DFT results

crystal & space group & system & theory & remark & result \\
\hline
PtSi & Pnma & unsupported nanowire of diameter 0.86 nm with its axis along [010], made, 14-atom Pt$_7$Si$_7$ repeat unit & PBEsol on rescaled r2SCAN geometries & partly reconstructed from the ideal cut & N(E$_F$) 0.399 states/(eV atom) \\
RuO$_3$(OH)* → RuO$_4$* + H* step on ruthenium/silicon-terminated CsCl-type RuSi(110) & - & - & rev-vdW-DF2 & - & r(O···H) of the scissile bond in the transition structure 1.43 Å; magnitude of the imaginary vibrational wavenumber at the saddle point, slab kept rigid 1159 1/cm; total net Bader charge of the adsorbed species in the TS geometry -3.75 e; zero-point vibrational energy correction to the forward reaction barrier -0.17 eV \\
gas-phase reaction Ga(SiCl3)Cl2 → GaCl2 + SiCl3 & - & - & a collision-limit estimate on CCSD(T)//PBE0-D3(BJ) & not checked against measurements & log10 k$_∞$ (s⁻¹), upper bound, 200 °C -12.6; log10 k$_∞$ (s⁻¹), upper bound, 300 °C -7.1; log10 k$_∞$ (s⁻¹), upper bound, 400 °C -3.2 \\
gas-phase dissociative ionization e⁻ + ReO(OMe) → Re(OMe)⁺ + O + 2 e⁻ & - & - & B2GP-PLYP-D3(BJ)//ωB97X-D3(BJ) & not checked against measurements & thermochemical threshold at 0 K 14.51 eV \\
Ir(111), with a quarter layer of O in fcc hollows (2×2) & - & band of the antisymmetric Ir-O stretch of O bonded to three Ir (8 modes per cell), in-plane cell area of 1.0 nm² & rev-vdW-DF2 & such values missed their lab check in r2SCAN+rVV10 & ω$_{harm}$ (intensity-weighted mean) 378 1/cm \\
Σ3 (111)[1-10] symmetric tilt grain boundary in rock-salt MgO & - & - & HSE & from thin grains and few k-points, so it can be tenths of an eV off & theoretical Eg 6.19 eV; topmost occupied level with respect to the bulk VBM 0.35 eV; lowest unoccupied state energy referenced to the bulk conduction-band minimum 0.00 eV \\
amorphous indium gallium oxide (In:Ga = 1:2 in atomic ratio) with interstitial oxygen & - & site that forms a peroxide in charge state 0, with one O bonded to Ga at 1.97 and 1.99 Å and the other to Ga at 2.13 Å and In at 2.23 Å & HSE & a learned potential made the glass; not checked against measurements, and a related check on crystals missed; a single hole may be bound too weakly; one site in one model & E$_c$ − ε(0/-) 0.48 eV; E$_c$ − ε(-/2-) 1.51 eV; ε(0/-) − E$_v$ 2.48 eV; ε(-/2-) − E$_v$ 1.45 eV \\
AlMe2Cl adsorbed on Mo(110), with half a layer of O in threefold hollows (2×1) & - & molecularly adsorbed at 0.89 per nm² & rev-vdW-DF2 & not checked against measurements; at best metastable, as a reacted form is lower in r2SCAN+rVV10 & adsorption energy relative to half a free dimethylaluminum chloride molecule, [AlMe2Cl]2 -1.22 eV \\
Si(001)-(2×1) with all other surface sites capped by H & - & reaction Si2H5* → SiH* + SiH4(g) (elimination from an adsorbed fragment; the group's SiH3 leaves with one of its own H atoms) at the two atoms of one dimer (Ge-Si2H5 and Ge-H), A = 2.36 nm² per surface cell & RPBE//r2SCAN+rVV10 & not checked against measurements & activation energy from the start of the reaction path 1.67 eV; reverse reaction barrier measured from an intermediate 0.04 eV; ΔE‡_overall, largest rise from any state to a subsequent one, desorption step included 1.80 eV \\
(001)Si/HfO$_2$ structure & - & O atom (bonded to 1 H at 0.96 Å and 3 Hf at 2.13 to 2.64 Å; bonded to the added H; 2.9 Å into the amorphous HfO2 from the interface) at interstitial H (charge +1; 2.2 Å into the amorphous HfO2 from the interface) in a stack & HSE06 ΔSCF & atoms' shifts narrowly missed their lab check; one small model of the interface & O 1s chemical shift relative to the same atom in the absence of the defect 2.52 eV \\
Si$_4$O$_5$N$_2$ on (001)-oriented Si & - & Si dangling bond (backed by three Si, a model of the Pb1 centre) near the interface, located in Si, interface 2 at a distance of 1.1 Å & TASK & one site in one model; one charge is only metastable; the same calculation in HSE06 failed its lab check & +1/0 trap level above the silicon valence band edge -0.18 eV \\
the reaction CH2C(CH2)CO* → CH2CCH2* + CO* on Ru(0001) & - & - & optB88-vdW//rev-vdW-DF2 & the same calculation in rev-vdW-DF2 missed its lab check & activation energy (E$_a$) relative to the adsorbed reactant state 0.41 eV \\
Cu segregant at the Ti-terminated Ru(0001)/TiN(111) coincidence interface & - & substitutional at the Ru site under greatest compression, 1.01 nm² per solute, 16:13 supercell matching, rotation 13.9°, in-plane strain in TiN of 0.3% and 0.3% & r²SCAN & not checked against measurements; an idealized interface, with no sites tried inside the TiN & segregation energy from substitutional solution in bulk ruthenium (negative when the solute is bound) -0.27 eV \\
SiO2 on Si(001) under 1.5% biaxial tension & - & O atom (bonded to 2 Si at 1.61 to 1.64 Å with an angle of 165°; 1.6 Å from the defect's centre; 0.3 Å into the amorphous SiO2 from the interface) at a Si dangling bond (backed by two Si and one O) (charge 0; spin moment 1 μB; 0.8 Å into the Si from the interface) in a stack & r2SCAN ΔSCF on HSE06 geometries & atoms' shifts narrowly missed their lab check; one small model of the interface; the mean of any spin-split line & O 1s chemical shift relative to the same atom in the absence of the defect -0.05 eV \\
amorphous SiO$_2$ dried to 1.4 free OH per nm², with strained Si atoms exposed & - & reaction AsH3 → AsH2* + H* (with the H going to the surface's O, opening one of the surface's Si-O bonds), A = 1.45 nm² per cell & HSE06-D3(BJ)//r2SCAN+rVV10 & not checked against measurements; one patch of a glass that a learned potential made; the slab has a lower form & ΔE, separated reactants → adsorbed products -1.41 eV \\
gaseous AlCl(OH)2 & - & name: chlorodihydroxoaluminium & CCSD(T)//ωB97X-D3(BJ) & not checked against measurements & vertical IE 12.10 eV; ionization energy (adiabatic) 11.30 eV; AEA 0.44 eV; VDE (anion) 1.79 eV \\
amorphous InGaZnO$_4$ with a low mass density of 5.24 g cm⁻³ & - & O atom (bonded to 2 In, 1 Ga and 1 Zn; 2.82 Å from the defect) at interstitial H (charge +1; as a hydroxyl; nearest metals Ga at 2.5 Å, Zn at 2.7 Å, In at 2.9 Å, Ga at 3.0 Å and In at 3.0 Å) & HSE06 on r2SCAN geometries & such values missed their lab check; a learned potential made the glass & C_Q(¹⁷O) 2.52 MHz \\
amorphous In-Ga oxide (In:Ga = 3:1) & - & In atom (bonded to 6 O; 3.20 Å from the defect) at interstitial H (charge +1; as a hydroxyl; nearest metals In at 2.5 Å, In at 2.7 Å, In at 2.7 Å, In at 2.9 Å and In at 3.2 Å) & HSE06 on r2SCAN geometries & such values missed their lab check, which had only other elements; a learned potential made the glass & ¹¹⁵In NQCC (C_Q) -225 MHz \\
wurtzite GaN & P6$_3$mc & Se$_{\mathrm{N}}$ defect, q = +1, defect density 1×10²⁰ cm⁻³, RTA at 300 K, without phonon-carrier scattering & HSE06 (partly with r2SCAN force constants) + T-matrix and Boltzmann transport & the same calculation in r2SCAN missed its lab check on dopants that give free carriers; the defect's scattering is probably a little low & frequency below which phonons carry 50% of the heat 2.0 THz; mean free path below which phonons carry 50% of the heat 850 nm \\
excess Ir atom in non-crystalline HfO$_2$ & - & q = +3, E$_F$ = E$_g$/2 above the VBM, average of the lowest-energy sites of all cells & HSE06 on r2SCAN geometries & not checked against measurements; a learned potential made the glass; the glass settled further in some cells & dissolution energy with respect to a free Ir atom -3.31 eV \\
nitrogen substituting for oxygen in amorphous Ga$_2$O$_3$ & - & O site with O–Ga bonds of 1.82, 1.91 and 1.95 Å before defect formation, ε$_F$ at the CBM, μ = ½E(N$_2$) and ½E(O$_2$) & r²SCAN & a learned potential made the glass; not checked against measurements, and a related check on crystals missed; a single hole may be bound too weakly; one site in one model & formation energy in charge state 0 4.75 eV \\
elementary step MoCl$_5$(ads) + Si(ads) → MoCl$_4$(ads) + SiCl(ads) on the Si-terminated (110) surface of Mo$_5$Si$_3$ & - & - & rev-vdW-DF2 & further bonds break past the saddle & r(Mo···Cl) of the scissile bond in the transition structure 4.17 Å; Cl–Si distance in the transition state, forming bond 2.17 Å; magnitude of the imaginary vibrational wavenumber at the saddle point, slab kept rigid 55 1/cm; total net Bader charge of the adsorbed species in the TS geometry -1.22 e; zero-point vibrational energy correction to the forward reaction barrier -0.01 eV \\
gaseous Ir(C2H4)2⁺ & - & singlet, cation of: bis(ethylene)iridium & B2GP-PLYP-D3(BJ)//ωB97X-D3(BJ) & a ground state's spin is unsure; the ion may have a lower form & electronic energy difference (triplet minus singlet) 0.49 eV \\
the aqueous oxidation of the Ge-Si bond of GeH(GeH3)(SiH3)-SiH3 (a cluster model of SiGe) by HO2⁻ & - & 3 further explicit waters, etchant at 1 mol/L, multistep oxidation & r2SCAN-D4/SMD//B3LYP-D4 & this method missed its lab check; the change with temperature is unreliable; ωB97M-V's barriers for Ge and SiGe are far above those from measured etch rates & log10(k$_{Eyring}$/s⁻¹) per bond at 80 °C with 1 mol/L etchant 6.3 \\
OsSi & Pm-3m & antisite disorder, long-range order parameter 0.75, where 1 is ordered and 0 random, atoms at rest, averaged over directions & LDA + Kubo-Greenwood on PBEsol geometries & not checked against measurements; the true value may be far higher, owing to localization; run without spin, though such a defect may be magnetic; spin-orbit coupling, which is left out, would probably raise it; the lattice partly rebuilt itself on relaxing & residual resistivity ρ$_0$ 287 μΩ-cm \\
β-ZrF$_4$(100) carrying one extra ZrF$_4$ formula unit & - & reaction Zr* + 4 F* + 2 HNMe2(g) → ZrF2(NMe2)2(g) + 2 HF(g) at the added Zr atom (originally bonded to 6 F), surface area of 1.54 nm² per cell & ωB97M-V//r2SCAN+rVV10 & r2SCAN+rVV10 missed its lab check on which materials etch & ΔE$_{rxn}$ per atom removed (overall reaction) 4.39 eV \\
aqueous-phase rupture of the Nb–N linkage in NbO(OH)2-NHNbO(OH)2, a molecular model of surface-oxidised niobium nitride, by water alone & - & +3 explicit H2O, pure H2O, hydrolysis & r2SCAN-D4/SMD//B3LYP-D4 & this method missed its lab check; includes the metal's uptake of water; the metal may hold too few waters; forms with a further bridge, which can be much lower, were left out & Gibbs free energy of the reactant complex relative to the separated reactants at 25 °C -61.3 kJ/mol; activation free energy ΔG‡ for breaking the Nb-N bond at 25 °C (referenced to infinitely separated reactants) -36.3 kJ/mol; G(product complex) − G(separated reactants) at 25 °C -110.0 kJ/mol \\
coincidence interface of tetragonal WSi2(110) with Si-terminated 3C-SiC(111) & - & near-coincidence 4:9 cell, rotated through 0.2°, SiC layer under -1.7% and -2.5% in-plane strain & r²SCAN & this method missed its lab check; an idealized interface & adhesion work 3.45 J m⁻² \\
elementary step *Al(CH3)3Cl + *RhCl2 → *Al(CH3)2Cl + *Rh(CH3)Cl2 on the Rh(111) surface & - & - & RPBE//rev-vdW-DF2 & this method puts whole depositions too far uphill; a pose with a barely broken bond is lower & reaction energy relative to isolated adsorbed species, without coadsorbate interactions -0.76 eV \\
one adsorbed cobalt atom on a dimerized Si(100)-(2×1) surface whose dimer atoms each carry a single chlorine atom & - & - & transition-state theory on HSE06//r2SCAN+rVV10 with r2SCAN+rVV10's prefactor & the same calculation in r2SCAN+rVV10 missed its lab check on barriers; it lies within the top layers, so is no ordinary adatom; may depend on the cell and k-mesh; functionals disagree on its spin & hop frequency per pathway in the easiest direction at 25 °C 4300 s⁻¹; hop frequency per pathway in the easiest direction at 100 °C 330000 s⁻¹; hop frequency per pathway in the easiest direction at 250 °C 4.8e+07 s⁻¹; hop frequency per pathway in the easiest direction at 400 °C 7.6e+08 s⁻¹ \\
vitreous Si$_3$N$_4$ & - & reaction Si-N + NH3 → Si-NH2 + H-N of one molecule with one Si-N bond, for one representative 1.74 Å Si–N bond, attacked Si coordinated by 4 N, leaving N by 3 Si, at 109° and 130° to the breaking bond & r2SCAN on r2SCAN+rVV10 geometries & barely checked against measurements; a learned potential made the glass; probably about 0.2 eV too low, to judge by coupled cluster on molecules; the attacked bond doesn't fully break; a higher saddle may lie on the way & E$_{TS}$ (vs. free gas + empty glass) 3.03 eV \\
gas-phase dissociative ionization e⁻ + Si(vinyl)F3 → SiF3⁺ + C2H3 + 2 e⁻ & - & - & r2SCAN-D4//ωB97X-D3(BJ) & not checked against measurements & thermochemical threshold at 0 K 13.54 eV \\